RPBE predicts that the Σ3 (111)[11̄0] symmetric tilt CSL boundary in CsCl-type RuAl with Ru substituted by Zn (one solute atom per 0.62 nm²) (remark: not checked against measurements) has a segregation energy at the most stable site, relative to a substitutional site in bulk RuAl (negative = favorable segregation) of -0.12 eV. RPBE gives Cu_Al substitutional defect at the coincidence-site interface of RuAl(110) and cubic (3C) SiC(111) with Si termination (one solute atom per 1.64 nm², matched at 13:20 surface cells, rotated by 16.1°, SiC strained by 0.8% and -1.3%) (remark: not checked against measurements; an idealized interface, with no sites tried inside the SiC) a segregation energy at the most stable site, relative to a substitutional site in bulk RuAl (negative = favorable segregation) of -0.80 eV. r2SCAN meta-GGA predicts that Mn_Al substitutional defect at the coincidence-site interface of RuAl(110) and Ta-terminated WC-structured TaN(0001) (substituting on the most compressed Al site, one solute atom per 1.51 nm², matched at 6:10 surface cells, rotated by 24.7°, TaN strained by 1.6% and -0.5%) (remark: not checked against measurements; an idealized interface, with no sites tried inside the TaN) has a segregation energy relative to a substitutional site in bulk RuAl (negative = favorable segregation) of 0.04 eV.